{"formula": "CsRb4AgO2Te", "sg": "P4/mmm, No. 123", "xc": "r2SCAN+D4", "E_f [eV atom⁻¹]": -1.10}
{"formula": "Sr2Au2PAs", "sg": "P-6m2", "xc": "PBEsol", "E_f [eV atom⁻¹]": -0.94}
{"formula": "Fr2LiTl3Cl6", "sg": "Amm2, No. 38", "xc": "PBEsol", "E_f [eV atom⁻¹]": -1.35}
{"formula": "beta-molybdic oxide", "sg": "P21/c, No. 14", "xc": "r²SCAN", "E_f [eV atom⁻¹]": -2.07, "lab value": "MoO3 (orthorhombic, Pnma): formation enthalpy -745 kJ/mol (298 K)"}
{"formula": "La2NiSi", "sg": "R3m", "xc": "SCAN+rVV10", "E_f [eV atom⁻¹]": -0.53}
{"formula": "Cd3SSe2", "sg": "I-4m2, No. 119", "xc": "LDA", "E_f [eV atom⁻¹]": -0.57}
{"formula": "Cd2GeSiAs4", "sg": "I-4", "xc": "r2SCAN+D3(BJ)", "remark": "doubtful: it includes the strain energy of another functional's geometry", "E_f [eV atom⁻¹]": -0.16}
{"formula": "ScZrCo4", "sg": "F-43m, No. 216", "xc": "r²SCAN", "E_f [eV atom⁻¹]": -0.17}
{"formula": "HfSc2B6", "sg": "P6/mmm, No. 191", "xc": "MS2", "E_f [eV atom⁻¹]": -0.92}
{"formula": "Ba2ZnP2", "sg": "Ibam, No. 72", "xc": "MS1", "E_f [eV atom⁻¹]": -0.99}
{"formula": "CdSn2I4Br2", "sg": "C2/m, No. 12", "xc": "r2SCAN+rVV10", "E_f [eV atom⁻¹]": -0.92}
{"formula": "Ca2ZnTe3", "sg": "P-3m1, No. 164", "xc": "LDA", "E_f [eV atom⁻¹]": -1.10}
{"formula": "MgVPd2", "sg": "P4/mmm, No. 123", "xc": "HSE06", "E_f [eV atom⁻¹]": -0.45}
{"formula": "GaAl3InBAs6", "sg": "Cm, No. 8", "xc": "PET-OMat-S+D3(BJ) (machine-learned potential)", "E_f [eV atom⁻¹]": -0.16}
{"formula": "InGaNAs", "sg": "Pm", "xc": "PBEsol", "E_f [eV atom⁻¹]": 0.04}
{"formula": "CoNi2Al3", "sg": "P-3m1, No. 164", "xc": "SevenNet-l3i5 (machine-learned potential)", "E_f [eV atom⁻¹]": -0.67}